Calculations on the elementary step CH3NH2* + * → CH3* + NH2* on Ir(111) with rev-vdW-DF2 (remark: a stray imaginary mode, so a lower structure may lie near) yield a dTS(C-N), breaking bond of 1.93 angstrom, a modulus of the imaginary harmonic frequency of the transition structure on a rigid slab of 678 1/cm, a net adsorbate charge at the transition state from Bader analysis of 0.09 e and a ΔZPE‡ (forward) of -0.14 eV.
Calculations on an anatase TiO2 supercell of 16 formula units with 1 Ti replaced by La and 1 H added interstitially (lowest-energy configuration found, zero stress, space group Pm) with HSE06 on r²SCAN+rVV10 geometries (remark: not checked against measurements) yield a calculated band gap Eg of 3.57 eV.
Calculations on an orthorhombic (Pca2_1) Hf0.5Zr0.5O2(111) ferroelectric capacitor with Ru(0001) electrodes at zero bias (6 cation planes thick, ordered alloy, hcp Ru strained to fit the film, abrupt single-domain model, polarization counted from cubic fluorite, with 1 O removed for each outermost cation at its top interface, polarized toward the top interface) with RPBE on r²SCAN+rVV10 geometries (remark: not checked against measurements) yield a change in electron barrier height at the top interface relative to the stoichiometric interface of -0.53 eV.
With r²SCAN+rVV10, we obtain for one Hf atom on freestanding single-layer h-BN with an isolated N monovacancy (remark: this method missed its lab check; the highest hop lies on one face, not in the crossing) an ETS − E_free atom for penetration through the sheet of -1.99 eV, a relative energy of the pass-through transition state (zero: Hf atom in its bulk) of 4.70 eV and a transition-state energy of through-layer migration, adatom on the pristine layer as reference of -1.12 eV.
With B2GP-PLYP-D3(BJ)//ωB97X-D3(BJ), we obtain for the gas-phase dissociative ionization e⁻ + Zr(CH2Ph)Cl3 → Zr(CH2Ph)Cl2⁺ (rearranged) + Cl + 2 e⁻ (remark: not checked against measurements) a thermochemical threshold at 0 K of 10.61 eV.
Calculations on the recoil ejection of GeH from the surface of hydrogen-terminated germanium (111) surface with one H on each topmost atom (single 7.214 eV recoil event, entire GeH fragment knocked perpendicularly away from the surface, initially held by 3 Ge–Ge bonds with its Ge atom 1.55 Å lower than the highest atom, lateral cell area 1.25 nm², 0 K) with r²SCAN molecular dynamics yield an increase in potential energy at t = 13.56 fs of 0.97 eV, an increase in potential energy at t = 26.65 fs of 2.69 eV, an increase in potential energy at t = 42.05 fs of 4.22 eV, an increase in potential energy at t = 63.59 fs of 4.78 eV, an increase in potential energy at t = 92.33 fs of 5.41 eV and an increase in potential energy at t = 129.98 fs of 6.02 eV.
With r²SCAN+rVV10, we obtain for a freestanding Hf0.5Zr0.5O2 membrane with (111) faces and 5 cation layers, derived from the monoclinic P21/c polymorph (alternating Hf and Zr planes, 1 O adsorbed as peroxide on each surface per 49 Å² cell) (remark: not checked against measurements) an effective co-ordination number of cation layer 1, counting inwards from the face whose vacuum level is higher of 6.0, an effective co-ordination number of cation layer 2, counting inwards from the face whose vacuum level is higher of 6.7, an effective co-ordination number of cation layer 3, counting inwards from the face whose vacuum level is higher of 6.7, an effective co-ordination number of cation layer 4, counting inwards from the face whose vacuum level is higher of 6.7 and an effective co-ordination number of cation layer 5, counting inwards from the face whose vacuum level is higher of 6.0.
Calculations on the gas-phase protolysis Ir(MeCp)(chd) + CH3OH → Ir(CH3O)(chd) + MeCpH (MeCpH: 1-methylcyclopentadiene, chd: 1,3-cyclohexadiene) with PBE0-D3(BJ)//ωB97X-D3(BJ) (remark: the same calculation in ωB97M-V missed its lab check on activation energies; the saddle lies below the separated products) yield an activation enthalpy at 298 K relative to the separated reactants on the singlet surface of 130.3 kJ mol⁻¹.
Calculations on a neutral F atom interacting with a neutral Lu atom in vacuum (most stable electronic state found, E = 0 for the dissociated atoms) with scalar-relativistic MP2 (remark: not checked against measurements) yield an interatomic potential at 1.1 Å of 29.73 eV, an interatomic potential at 1.2 Å of 15.47 eV, an interatomic potential at 1.3 Å of 6.207 eV, an interatomic potential at 1.4 Å of 0.232 eV, an interatomic potential at 1.5 Å of -3.518 eV and an interatomic potential at 1.6 Å of -5.758 eV.
Calculations on the gas-phase monomerization of [AlF3]2 with B2GP-PLYP-D3(BJ)//ωB97X-D3(BJ) (remark: not checked against measurements) yield a bond dissociation energy (BDE) at 0 K of 2.10 eV.
Calculations on vacancy-mediated migration of Co in tantalum disilicide [P6_222] (Ta-site substitutional–vacancy pair, vacancy also on the Ta site) with RPBE on r²SCAN geometries (remark: not checked against measurements) yield a binding energy of the solute–vacancy pair (positive values mean binding) of 0.15 eV.
Calculations on N on O's site with added F near the interface of amorphous Al2O3 on amorphous InGaZnO4 (0.2 Å into the amorphous InGaZnO4 from interface 1) with HISS (remark: one site in one model; the glass itself may hold the carrier; includes a wider rearrangement of the stack; its depth differs with its charge; the same calculation in HSE06 missed its lab check) yield a +4/+1 trap level above the valence band edge of amorphous InGaZnO4 of 3.04 eV.